DFT results

At the AMSET without the carriers' screening of phonons (r²SCAN's bands fitted to HSE06's, with spin-orbit coupling) level, Bi2Se2S (Pnma) shows an AMSET-calculated electron mobility μe at 600 K of 14 cm² V⁻¹ s⁻¹, a maximum n-type power factor at 600 K (AMSET) of 4.8 μW/(cm K²), a thermoelectric power from AMSET for 10¹⁹ electrons/cm³ at 600 K of -343 μV/K, a zT_max (n-type, 600 K, assumed κ_lat) of 0.26, a μe (AMSET, 600 K, second-best axis) of 12 cm² V⁻¹ s⁻¹ and a Fröhlich scattering rate for electrons in the pristine material at 600 K of 210.5 per ps.

At the HSE06 level, GdMgGaO4 (Pnma) shows a calculated smallest valence-to-conduction band separation at the same k-point of 5.33 eV and a calculated band-gap energy (incl. SOC) of 5.32 eV.

At the the bands' velocities (r²SCAN, with PBEsol's spin-orbit correction) level, TaMo7 (Im-3m) (spin-orbit: if heavy) shows an unscreened free-carrier plasma energy (r2SCAN meta-GGA, any SOC correction included) of 7.70 eV.

At the G₀W₀@r²SCAN level, TiW2O8 (C2/c) shows a G0W0 onset of fast impact ionisation for electrons of 7.99 eV, a one-shot GW band gap adopted for the impact-ionization rate calculation of 4.02 eV, a G0W0 onset energy for rapid impact ionization by hot holes of 5.5 eV and a G_0W_0 lifetime τe at E − E_CBM = 15 eV of 0.93 fs.

At the r²SCAN, for the best-conducting or the mean polarisation level, FeCo4Ga (P3m1) (remark: above a zero of ε1 at 5.65 eV that is too damped to count) shows a lowest plasmon excitation energy (polarization-averaged or polarized along the best-conducting direction) of 16.04 eV.

At the r²SCAN+U level, Zn3MnS4 (I-42m) shows a maximum local magnetic moment of 4.30 μB, a magnetization of 0.00 T and a magnetic energy difference ΔE = E_other − EFM (lowest-energy other order) of -3 meV per magnetic atom.

At the r²SCAN+rVV10 level, CdSnP2 chalcopyrite (temperature: 300, grain: 1) shows a lattice thermal conductivity along the most conductive direction at 300 K (BTE, r2SCAN) of 16.98 W/m-K, a directionally averaged lattice thermal conductivity κl at 300 K for a monoisotopic composition (Peierls–Boltzmann equation, r2SCAN) of 17.62 W/m-K, a proportion of heat-carrying phonon scattering due to four-phonon interactions in an r2SCAN BTE calculation at 300 K of 18.5 %, a Λ at κ_cum/κL = 0.5 (r2SCAN phonon BTE, 300 K) of 313.7 nm, a lattice thermal conductivity along the a axis at 300 K from the Boltzmann transport equation with r2SCAN of 16.77 W/m-K and a lattice contribution to the thermal conductivity along b at 300 K (Boltzmann transport, r2SCAN meta-GGA) of 16.77 W/m-K. In the lab, it shows a thermal conductivity of 14 W/(m K) (chalcopyrite, 300 K).

At the r²SCAN+rVV10 level, the (010) surface of La5Sb4Te (Immm) shows a γ_surf of 0.67 J/m².

At the r2SCAN level, the (110) ordered Mg0.5Cd0.25Zn0.25S surface (Pmn2_1) shows a γ_surf of 0.54 J/m².

At the r2SCAN level, Sc2PtGe (Fm-3m) shows an average interband ε2 from 800 to 2500 nm of 23.9, an average C_abs/V of a small sphere in water (λ = 700–1350 nm) of 9.3 μm² per μm³ and an average C_abs/V of a small sphere in water (λ = 400–700 nm) of 15.4 μm² per μm³.

According to r2SCAN, the (0001) Mg2IrAl surface (P6_3/mmc) has a work function φ of 3.13 eV.

According to r2SCAN, ordered MgSn0.5Si0.5N2 (I-42m) has a cell volume per atom of 12.1 Å³/atom.

At the r2SCAN level, Zr6AgIn (Fm-3m) shows a D_calc of 7.33 g/cm^3, a decomposition energy (negative if stable) of 49 meV/atom, a cohesion energy of 5.06 eV/atom and an electronic DOS g(EF) of 0.80 per eV per atom.

At the DD-RSH-CAM with spin-orbit coupling level, La3Zn3Ge2SbO14 (P3) shows a calculated Eg of 6.39 eV.

According to Boltzmann equation in r²SCAN, ThGeO4 (I4_1/a) has a proportion of κL due to wave-like phonon tunnelling at 300 K (Boltzmann equation, r2SCAN) of 3.22 %, a κL anisotropy (max/min) at 300 K from the r²SCAN phonon BTE of 1.22, a minimum over directions of the lattice thermal conductivity κl at 300 K from r2SCAN Boltzmann transport of 7.54 W/m-K, an average relative linewidth ⟨Γ/ω⟩ at 300 K from the r2SCAN phonon Boltzmann equation of 1.28 % and an orientationally averaged κ_lat at 300 K from r2SCAN of 8.66 W/m-K.

According to r²SCAN, with HSE06's ε∞, hexagonal GdInO3 has a max. k_t² of 0.0 %, a g33,max of 2.3 mV m/N, a maximum piezoelectric energy-harvesting FOM (e31,f)²/(ε_0ε_r) of 0.0 GPa and a highest piezoelectric coupling k² for thickness-shear vibration of 0.0 %.

At the r²SCAN+D4 level, the (0001) surface of GaGeTe (R-3m) shows a γ_surf of 0.11 J/m².

At the r2SCAN level, NaLiTe (Pnma) shows a magnetization M of 0.00 Bohr magnetons per atom.

At the r2SCAN level, MnP-type NiSi (Pnma) shows a D_calc of 6.05 g/cm^3, a decomposition energy (negative if stable) of -31 meV/atom and an electronic DOS g(EF) of 0.25 per eV per atom. As measured, it has a density of 5.92 g/cm³.

At the HSE06, on the structure from r²SCAN level, GdBiO3 (R-3) shows a HSE06 electronic dielectric constant of 4.71.

At the r²SCANh level, antifluorite Li2O shows a calculated smallest valence-to-conduction band separation at the same k-point of 7.13 eV, a D_calc of 2.09 g/cm^3 and a decomposition energy (negative if stable) of -744 meV/atom. In experiments on it, the density is 2.01 g/cm³ (fluorite, X-ray).

According to r²SCAN with the coupling to phonons, Al2Ti5N3 (R-3m) has a r2SCAN electronic specific heat coefficient γ, including any spin-orbit correction of 16.56 mJ/(mol K²).

According to r²SCAN+rVV10, the (001) HoAlGe surface (Cmcm) has a work function φ of 4.11 eV.

According to G₀W₀@r²SCAN, Ca2InN (Cmcm) has a G0W0 electron lifetime at 2 eV of 10.8 fs, an inelastic mean free path (IMFP) of 2 eV electrons from G₀W₀ of 4.5 nm, an inelastic mean free path (IMFP) of 5 eV electrons from G₀W₀ of 0.9 nm, a G0W0 quasiparticle lifetime of holes 2 eV below the Fermi level of 2.0 fs and a G0W0 hole inelastic mean free path at 2 eV of 0.58 nm.